First-principles data

When 1T-HfS2 (monolayer, free-standing), defect: Au adatom is calculated with HSE06 (remark: such sites, shapes and spins missed their lab check), the Au atom height h relative to the outer atomic plane of the sheet at charge -1 is 1.80 Å and the Bader charge of the Au atom in charge state -1 is -0.33 e.
We ran ωB97X-V on the MoOCl4 + SiH2Cl2 → MoO(SiHCl2)Cl3 + HCl silylation transition state in the gas phase (on the singlet potential energy surface) and found that its interatomic distance R(H-Cl) of the incipient bond is 1.68 Å and its H–Cl Mayer bond order (forming bond) is 0.33.
We ran PBEsol ΔSCF on r²SCAN geometries on the vacancy-Si pair (V_C–Si_C) in 4H-silicon carbide (4H polytype, charge +2, on the C site with 4 Si at 1.89 Å, atom: Si with 3 C at 1.81 Å, 2.2 Å from the defect) (remark: such values missed their lab check; the frozen core may make Si's shifts 10 to 20% too large) and found that its Si 2p binding energy shift with respect to the corresponding site in the pristine bulk is 1.22 eV and its Si 2p BE shift referenced to the mean over Si sites in the pristine host is 1.20 eV.
We ran PBEsol ΔSCF on r²SCAN+rVV10 geometries on a C atom (in CH3S; bonded to 3 H and S) of reacted MeSH (split into CH3S (on W) and H (on W)) on bare W(110) surface (0.88 nm⁻² coverage) (remark: its lab check passed, but had no case like this; other products may be lower) and found that its carbon 1s electron binding energy below the Fermi level after calibration against a single experimental peak is 284.85 eV.
When the step along [001] on the (110) surface of MoSi2 (C11b structure, unreconstructed, one layer high, from the vicinal (310) surface with terraces 4.5 Å wide) is calculated with RPBE on rescaled PBEsol geometries (remark: the same calculation in r2SCAN+rVV10 missed its lab check), the step energy per repeat unit along the edge is 1197 meV and the E_step per unit length is 151.6 meV/Å.
When a surface Ni atom (bonded to 12 Ni; 2.0 Å below the surface's top heavy atom; one of 16 alike) of bare Ni(111) surface is calculated with RPBE ΔSCF on r²SCAN+rVV10 geometries (remark: about the mean of a spin-split line), the Ni 2p3/2 relative binding energy (substrate line set to zero) is -0.05 eV.
We ran DLPNO-CCSD(T)/CBS//B3LYP-D4 plus ωB97M-V/SMD solvation on water-induced Ge–Ge bond scission in the GeH2(GeH3)-GeH3 cluster model of germanium in aqueous solution (direct mechanism in pure water, no adduct, 3 extra explicit H2O) (remark: this method missed its lab check; in ωB97M-V/SMD it lies below a neighboring minimum, so is no barrier from that side) and found that its ΔG(separated reactants → TS2) at 25 °C (H transfer) is 164.2 kJ mol⁻¹.
We ran PBEsol + Boltzmann transport on CsCl-type RuSi(110) roughened by 0.5 monolayer of its own atoms on random lattice sites (mean of 2 samples, 96 Å² surface cell) (remark: the same calculation in r2SCAN missed its lab check on pure metals; a wider cell would probably scatter more) and found that its diffuse scattering fraction 1 - p (0 for specular scattering) is 0.578, its thickness-normalized surface resistivity contribution, Δρ·t per surface, thick film, current-direction average is 17.94 μΩ cm nm, its (ρ − ρ_bulk)·d per surface of a thick film, current parallel to [001] is 16.11 μΩ cm nm and its (ρ − ρ_bulk)·d per surface of a thick film, current parallel to [1-10] is 19.77 μΩ cm nm.
We ran r2SCAN on an O atom (bonded to 3 In and 1 Ga; to 2 In and 1 Ga without the defect; 2.63 Å from the defect) at interstitial H (charge -1; as H on metal; nearest metals In at 1.8 Å, In at 1.8 Å, Ga at 2.7 Å, Ga at 3.1 Å and In at 3.2 Å) in InGaZnO4 with an amorphous structure (remark: not checked against measurements; a learned potential made the glass; usually not the lowest form at this charge; without the cell's charged background, about 0.2 eV higher per unit of positive charge; with the core hole its sign may differ) and found that its ΔE_B(O 1s, initial state) with respect to the pristine-film O average is -0.36 eV and its initial-state chemical shift of the O 1s XPS binding energy from the same atom's defect-free value is 0.21 eV.
We ran ωB97M-V//ωB97X-D3(BJ) on the gas-phase metathesis MoCl4 + Al(N(CH3)2)3 → Mo(N(CH3)2)Cl3 + Al(N(CH3)2)2Cl (remark: not checked against measurements) and found that its ΔH of reaction at 298 K is -73.2 kJ mol⁻¹, its ΔG_rxn (100 °C, 1 bar) is -85.8 kJ mol⁻¹, its ΔG_rxn (200 °C, 1 bar) is -89.0 kJ mol⁻¹, its ΔG_rxn (300 °C, 1 bar) is -92.3 kJ mol⁻¹ and its ΔG_rxn (400 °C, 1 bar) is -95.6 kJ mol⁻¹.
We ran PBEsol on r²SCAN geometries on Nb on Ir's site at the coherent twin boundary on (111) in Ir [Fm-3m] (remark: not checked against measurements; the reference site may not be converged) and found that its E_seg at the site nearest the fault plane, negative for binding is -0.118 eV and its E_seg at the most stable site near the fault, negative for binding is -0.156 eV.
When the H-Sb pair (H_i–Sb_Si) in c-silicon (total magnetic moment 0 μB for q = +2 and 1 μB for q = +1) is calculated with DD-r²SCAN (remark: one charge is never the lowest (negative U); the pair isn't bound at some charges; such values missed their lab check), the free-to-bound emission linewidth at 0 K (electron capture in charge state +2) is 0.10 eV and the FWHM at 0 K of the luminescence from hole capture by a centre of charge +1 is 0.09 eV.
When rearranged OH-terminated amorphous Ta2O5 after adsorption of 3.1 HF/nm² (1.27 nm² supercell) is calculated with r²SCAN+rVV10 (remark: from a provisional projection; one patch of a glass that a learned potential made), the ICOHP_avg,before of retained Ta–O back bonds for surface Ta that ends up bonded to 1 added F is -6.33 eV and the mean ICOHP of remaining tantalum–oxygen back bonds after the modification at surface Ta attached to 1 added F is -5.99 eV.
When the ring opening of SiF2O(SiH2O)2 (a cluster model for strained SiO2) by H3PO4 in water at the Si–O bond of SiF2-O (extra explicit waters: 3, etchant: 1 M, mechanism: associative) is calculated with r²SCAN-D4/SMD//B3LYP-D4 (remark: this method missed its lab check; in ωB97M-V/SMD it lies below a neighboring minimum, so is no barrier from that side), the relative Gibbs energy of TS1 (Si-O formation, 25 °C, separated reactants taken as zero) is 31.6 kJ mol⁻¹.
We ran ωB97M-V//ωB97X-D3(BJ) on gaseous Ru(CO)2(PH3)⁺ (cation of: dicarbonyl(phosphine)ruthenium) and found that its spin multiplicity of the lowest electronic state is 2.
When O vacancy with added F near the amorphous HfO2/amorphous InGaZnO4 interface (d_int = 1.1 Å (in a-HfO2, from interface #1)) is calculated with HSE06 (remark: one site in one model), the net spin magnetic moment in charge state +1 is 0.00 Bohr magnetons, the closest-neighbor bond length of the F atom, to Hf, charge state +1 is 2.071 Å and the intrinsic atomic orbital (IAO) partial charge of F in charge state +1 is -0.48 e.
We ran r²SCAN on PBEsol geometries on randomly placed interstitial O atoms in IrAl [Pm-3m, #221] (defect-to-lattice-site ratio 2.8:100) and found that its approximate Ir share of the projected DOS at the Fermi level is 98 %, its approximate Al share of the projected DOS at the Fermi level is 2 % and its approximate O share of the projected DOS at the Fermi level is 1 %.
When the O-site F dopant in amorphous InGaZnO (In/Ga/Zn = 2/1/2) (O site originally coordinated by Zn (1.98 Å) and two In (2.08 and 2.09 Å)) is calculated with DD-PBE0 (remark: a learned potential made the glass; not checked against measurements; one site in one model), the V_O filling energy per ½F2 (charge 0 vacant, +1 occupied, ε_F at the CBM, negative if energy is released) is -4.20 eV and the V_O filling energy per ½F2 (charge +2 vacant, +1 occupied, ε_F at the CBM, negative if energy is released) is -4.73 eV.
We ran r²SCAN+rVV10 on the reaction W(CO)6 → W(CO)5* + CO on amorphous Al2O3 with 7.2 OH/nm² (surface cell area 1.11 nm²) (remark: this method missed its lab check on barriers; one patch of a glass that a learned potential made; other bonds change too; the slab has a lower form) and found that its apparent activation energy relative to the separated reactants is 0.53 eV.
We ran binary-encounter-Bethe (BEB) theory on Hartree-Fock orbitals with an ωB97M-V threshold on gaseous CrOBr (name: bromooxochromium) (remark: not checked against measurements; its ionization threshold is unsure; Hartree-Fock's electronic state may differ from DFT's) and found that its total electron ionization (EI) cross-section maximum is 8.33 Å² and its incident electron energy at maximum ionization cross section is 76 eV.
We ran r²SCAN+rVV10 on atomic N adsorbed on aminated monoclinic HfO2(001), with 3.8 bridging NH2 and 3.8 bridging OH per nm² (coverage 0.95 per nm², reacted: N2H2 (with NH2 from the surface, on Hf)) (remark: not checked against measurements; the surface is metastable, as it has a lower form; other products may be lower) and found that its ΔE_ads, reactive, from the gas phase (exothermic < 0) is -2.76 eV.
When an O atom (neighbours Ga at 1.82 Å (which has 4 O), In at 2.11 Å (5 O), In at 2.27 Å (6 O); 2.36 Å from the defect) at interstitial H (charge -1; as H on metal; nearest metals In at 2.0 Å, Ga at 2.1 Å, In at 2.2 Å, Ga at 2.6 Å and Ga at 3.0 Å) in amorphous In-Ga-Zn oxide (In:Ga:Zn = 2:2:1) is calculated with LAK ΔSCF on r²SCAN geometries (remark: not checked against measurements; a learned potential made the glass; usually not the lowest form at this charge; without the cell's charged background, about 0.2 eV higher per unit of positive charge), the O 1s core-level shift (CLS) from the mean O binding energy in the pristine film is -0.42 eV.
We ran r²SCAN+rVV10 on rescaled r²SCAN geometries on a P interstitial (P_i) in nickel monosilicide [Pnma, #62] (most stable site, P takes a site of Ni and pushes that atom out, P next to 3 Ni and 4 Si, host Ni displaced off the lattice sites, P taken from P2 gas) (remark: not checked against measurements) and found that its solution energy without ZPE correction is 1.66 eV and its impurity solution energy after r2SCAN zero-point correction is 1.70 eV.
We ran HSE06 on Ti on In's site next to a vacancy of In in bixbyite In2O3 [Ia-3] (charge -1, spin 1/2, on the In site with 6 O at a mean 2.18 Å and the In site with 6 O at a mean 2.19 Å, about C1 symmetry, nucleus: O with 3 In at 2.20 to 2.27 Å, with the most spin) (remark: this charge is never the stable one) and found that its l = 1 component of the spin population in the atom's PAW sphere is 0.691 electrons.